Computed values

Q: What does DFT-PBEsol give for bcc wolfram?
A: The electronic DOS in a window of about ±0.2 eV centered on the Fermi energy is 0.462 states/eV per atom, the mean carrier speed at the Fermi energy is 8.222 10⁵ m/s, the G_Hill is 157.8 GPa, the Young's modulus (Voigt–Reuss–Hill average) is 407.7 GPa, the C11 is 548.9 GPa and the C12 is 213.9 GPa.
Experimentally, it has a shear modulus of 160 GPa (298 K, annealed), a Young's modulus of 407 GPa (bcc, 293 K), a C11 of 501 GPa (cubic, single crystal, 293 K) and a C12 of 198 GPa (cubic, single crystal, 293 K).

Task: estimate the rev-vdW-DF2 result for Ge4S2SeTe (Pm).
Answer: hole effective mass mh* harmonically averaged over directions 0.297 m_0

Task: estimate the SevenNet-l3i5 (machine-learned potential) result for AlBiSc2O6 (No. 146).
Answer: formation enthalpy -2.8 eV/atom

Task: estimate the rigid-ion Morse (force field) result for ordered Ca0.5Sr0.5TiO3 (No. 123) (P = 1.5 GPa).
Answer: average volume per atom 12 Å^3/atom